Computed values

Crystal; Space group; Case; Functional; Remark; Charge transition level ε(0/-1) in the bulk, relative to the VBM [eV]
silicon carbide; P6_3mc; nitrogen interstitial at the 90-degree C-core basal-plane Shockley partial, 4H polytype, Burgers vector 1/3⟨1-100⟩, line along ⟨11-20⟩, glide plane (0001), core structure: glide set, with the double-period reconstruction, one defect per 12.3 Å of line; HSE06 on r2SCAN geometries; not checked against measurements; 1.99
Si; Fd-3m; interstitial Ta at the Frank partial of vacancy type, Burgers vector 1/3⟨111⟩, line along ⟨110⟩, fault plane (111), core structure: 5/7 ring, with every atom fourfold, one defect per 15.4 Å of line; HSE06 on r2SCAN geometries; not checked against measurements; 0.98